| formula | space group | functional | calculated E_gap [eV] |
|---|---|---|---|
| CsLiSO4 | Pnma, no. 62 | DFT (r2SCAN) | 6.1 |